Calculated properties

bare m-ZrO2(-111) with adsorbed SiF4, undissociated, 0.75 molecules/nm² | r²SCAN+rVV10 (remark: at best metastable, as a reacted form is lower in r2SCAN+rVV10) | min. d(F–Zr), adsorbate F to surface Zr: 2.22 angstrom | min. d(Si–O), adsorbate Si to surface O: 1.64 angstrom | largest Si-F bond length change upon adsorption: 0.239 angstrom